DFT results

Task: estimate the DFT-LDA result for a (100)-oriented tetragonal Ca₄Sb₂N surface (I4/mmm, tetragonal) (4.7 Å thick film) (remark: doubtful).
Answer: density of electronic states g(E) within roughly 0.2 eV on either side of the Fermi level 1.099 states/eV per atom

Task: estimate the DFT (PBEsol) result for a (010)-oriented orthorhombic Ba₃Al₄ surface (Immm, orthorhombic) (12.7 Å thick film).
Answer: density of electronic states g(E) within roughly 0.2 eV on either side of the Fermi level 0.862 states/eV per atom

Task: estimate the DFT (PBEsol) result for a (100)-oriented tetragonal Nb₂Co₂In surface (P4/mbm, tetragonal) (7.0 Å thick film).
Answer: density of electronic states g(E) within roughly 0.2 eV on either side of the Fermi level 0.979 states/eV per atom

Q: What does DFT (PBEsol) give for a (100)-oriented tetragonal Ti₄N₃ surface (I4/mmm, tetragonal) (6.3 Å thick film)?
A: The density of electronic states g(E) within roughly 0.2 eV on either side of the Fermi level is 0.604 states/eV per atom.

Q: What does r2SCAN meta-GGA give for a (100)-oriented tetragonal BaNiRuGe₂ surface (I-4m2, tetragonal) (6.1 Å thick film)?
A: The density of electronic states g(E) within roughly 0.2 eV on either side of the Fermi level is 0.472 states/eV per atom.

Q: What does r2SCAN meta-GGA give for a (100)-oriented tetragonal HfNi₂B₂ surface (I4/mmm, tetragonal) (8.5 Å thick film)?
A: The density of electronic states g(E) within roughly 0.2 eV on either side of the Fermi level is 0.748 states/eV per atom.

Task: estimate the DFT (PBEsol) result for the (110) surface of Ni (Fm-3m) (7.3 Å film).
Answer: density of electronic states g(E) within roughly 0.2 eV on either side of the Fermi level 1.784 states/eV per atom, near-EF spin polarization -83.25 % and maximum local spin moment 0.747 Bohr magnetons

Task: estimate the DFT (PBEsol) result for monoclinic Sr₃Au₂Ge₂ (C2/m, monoclinic).
Answer: density of electronic states g(E) within roughly 0.2 eV on either side of the Fermi level 0.482 states/eV per atom

Q: What does DFT-LDA give for a (110)-oriented tetragonal Sc₂HfIr₃ surface (P4/mmm, tetragonal) (8.8 Å thick film) (remark: doubtful)?
A: The density of electronic states g(E) within roughly 0.2 eV on either side of the Fermi level is 0.696 states/eV per atom.

Q: What does HISS give for a (110)-oriented tetragonal Ti₃Cu₂ surface (I4/mmm, tetragonal) (4.3 Å thick film)?
A: The density of electronic states g(E) within roughly 0.2 eV on either side of the Fermi level is 0.525 states/eV per atom.

Q: What does r2SCAN meta-GGA give for Hf6MoAl (I4/mmm)?
A: The density of electronic states g(E) within roughly 0.2 eV on either side of the Fermi level is 0.762 states/eV per atom.

Task: estimate the MS-B86bl result for orthorhombic Ti₂CrCN₂ (Immm, orthorhombic).
Answer: density of electronic states g(E) within roughly 0.2 eV on either side of the Fermi level 0.216 states/eV per atom, near-EF spin polarization -37.65 % and maximum local spin moment 2.409 Bohr magnetons

Q: What does DFT (PBEsol) give for a (11-20)-oriented rhombohedral Co₂PdNi₅ surface (R3m, rhombohedral) (6.3 Å thick film)?
A: The density of electronic states g(E) within roughly 0.2 eV on either side of the Fermi level is 1.492 states/eV per atom, the near-EF spin polarization is -74.70 % and the maximum local spin moment is 1.954 Bohr magnetons.

Q: What does vdW-DF3-opt1 give for a (010)-oriented orthorhombic TaW₂Mo surface (Immm, orthorhombic) (4.5 Å thick film)?
A: The density of electronic states g(E) within roughly 0.2 eV on either side of the Fermi level is 1.299 states/eV per atom.

Task: estimate the HISS result for the (001) surface of VCu2 (I4/mmm) (11.3 Å film).
Answer: density of electronic states g(E) within roughly 0.2 eV on either side of the Fermi level 0.695 states/eV per atom

Task: estimate the optPBE-vdW result for the (100) surface of ZrPt7Si2 (I4/mmm) (4.0 Å film).
Answer: density of electronic states g(E) within roughly 0.2 eV on either side of the Fermi level 0.668 states/eV per atom

Q: What does DFT (PBEsol) give for the (010) surface of ZrRuIn (Cmcm) (11.8 Å film)?
A: The density of electronic states g(E) within roughly 0.2 eV on either side of the Fermi level is 0.822 states/eV per atom.

Q: What does OFR2 give for LaPtInGa2 (P4/nmm)?
A: The density of electronic states g(E) within roughly 0.2 eV on either side of the Fermi level is 0.435 states/eV per atom.

Q: What does HISS give for a (11-20)-oriented hexagonal Mn₄AlSnC₂ surface (P-6m2, hexagonal) (7.3 Å thick film) (remark: not the ground state)?
A: The density of electronic states g(E) within roughly 0.2 eV on either side of the Fermi level is 0.248 states/eV per atom, the near-EF spin polarization is 9.67 % and the maximum local spin moment is 3.446 Bohr magnetons.

Q: What does HSE06 hybrid DFT give for a (110)-oriented tetragonal Ca₄Mg surface (P-42₁c, tetragonal) (5.0 Å thick film) (remark: doubtful)?
A: The density of electronic states g(E) within roughly 0.2 eV on either side of the Fermi level is 0.887 states/eV per atom.

Q: What does HSE06 hybrid DFT give for the (010) surface of W2CoNi (C2/m) (6.9 Å film)?
A: The density of electronic states g(E) within roughly 0.2 eV on either side of the Fermi level is 0.448 states/eV per atom, the near-EF spin polarization is 6.49 % and the maximum local spin moment is 2.142 Bohr magnetons.

Task: estimate the r2SCAN meta-GGA result for orthorhombic Nb₈Ir (Fmmm, orthorhombic).
Answer: density of electronic states g(E) within roughly 0.2 eV on either side of the Fermi level 0.842 states/eV per atom

Q: What does BEEF-vdW give for monoclinic Ca₂AgGaN (P2₁/m, monoclinic)?
A: The density of electronic states g(E) within roughly 0.2 eV on either side of the Fermi level is 0.320 states/eV per atom.

Q: What does DFT-LDA give for HfPdAgIn (F-43m)?
A: The density of electronic states g(E) within roughly 0.2 eV on either side of the Fermi level is 0.396 states/eV per atom and the Fermi velocity averaged over the Fermi surface is 5.395 10⁵ m/s.

Task: estimate the DFT (PBEsol) result for ZrCu2Ga (Fm-3m).
Answer: density of electronic states g(E) within roughly 0.2 eV on either side of the Fermi level 0.294 states/eV per atom, Fermi velocity averaged over the Fermi surface 7.504 10⁵ m/s, shear modulus (VRH average) 41.12 GPa, isotropic Young's modulus in the Voigt–Reuss–Hill (VRH) scheme 112.7 GPa, elastic stiffness coefficient c11 177.1 GPa and elastic stiffness coefficient c12 127.9 GPa

Task: estimate the rev-vdW-DF2 result for a (11-20)-oriented rhombohedral Sc₂InS surface (R3m, rhombohedral) (5.3 Å thick film).
Answer: density of electronic states g(E) within roughly 0.2 eV on either side of the Fermi level 0.879 states/eV per atom

Q: What does DFT-LDA give for a freestanding sheet of rhombohedral Bi₃S₄ (R-3m, rhombohedral) (layer count 1)?
A: The density of electronic states g(E) within roughly 0.2 eV on either side of the Fermi level is 0.313 states/eV per atom.

Task: estimate the r2SCAN meta-GGA result for a (100)-oriented tetragonal WSi₂C₃ surface (I-4m2, tetragonal) (9.3 Å thick film).
Answer: density of electronic states g(E) within roughly 0.2 eV on either side of the Fermi level 0.254 states/eV per atom

Task: estimate the vdW-DF-cx result for a (10-10)-oriented rhombohedral Au₂AgZn surface (R-3m, rhombohedral) (8.4 Å thick film) (remark: doubtful: the cells may differ in a second way, such as a distortion that only some of them made, so their differences needn't come from the stated change).
Answer: density of electronic states g(E) within roughly 0.2 eV on either side of the Fermi level 0.273 states/eV per atom

Q: What does DFT (PBEsol) give for a thin (11-20)-oriented layer of LaAg₂Zn (slab thickness of about 11 Å, indexed in the ordered cell, Ag atoms nearest the surface replaced with Au)?
A: The density of electronic states g(E) within roughly 0.2 eV on either side of the Fermi level is 0.735 states/eV per atom.

Q: What does BEEF-vdW give for a (001)-oriented orthorhombic WGe₂ surface (Pnma, orthorhombic) (17.1 Å thick film)?
A: The density of electronic states g(E) within roughly 0.2 eV on either side of the Fermi level is 0.305 states/eV per atom.

Q: What does HSE06 hybrid DFT give for the (010) surface of Sc5BiTe4 (Immm) (11.7 Å film)?
A: The density of electronic states g(E) within roughly 0.2 eV on either side of the Fermi level is 0.482 states/eV per atom.